Calculations on an N atom (in C7H12HfNO; bonded to 2 C and Hf) of the adsorbed product of the step O-Hf(C5H5)(NMe2)2* + H2O → O-Hf(C5H5)(NMe2)(OH)* + HNMe2 (earlier: HfCp(NMe2)3 binds at O-H and loses NMe2 as HNMe2) on α-cristobalite SiO$_{2}$ (101) with silanol number α$_{OH}$ = 4.9 nm⁻² (single silanols) (adsorption density 0.61 nm⁻²) with PBEsol ΔSCF on r2SCAN+rVV10 geometries (remark: not checked against measurements; the product may have lower forms) yield a core-level N 1s binding-energy shift (relative to N bonded to 2 C and Hf in gaseous HfCp(NMe2)3) of 0.47 eV.